Simulation summary

Formula, Space group, measured, Theory, Remark, Highest optical phonon frequency at Γ [cm-1]
zinc-blende CdSe, -, "zone-centre TO phonon 169 cm⁻¹ (zincblende, 300 K)", bond-order (force field), without LO-TO splitting, 226
MnCoPtNi, "Pmmm, orthorhombic", -, DFT-r2SCAN, without LO-TO splitting, 269
ScSnO2, R-3m, -, DFT-PBEsol, without LO-TO splitting, 574
HfRuCoGa, F-43m, -, DFT-PBEsol, without LO-TO splitting, 225